Computed values

Mn5Si3-type Y5Si3, Li substituting for Si, 1 in 12; HSE12s; electronic density of states near the Fermi level (within about 0.4 eV) 0.571 states/eV per atom
O6 Pb1 Ru1 Te1(11-20) slab (P312, no. 149), 5.3 Å film; HSE06; calculated band-gap energy 1.56 eV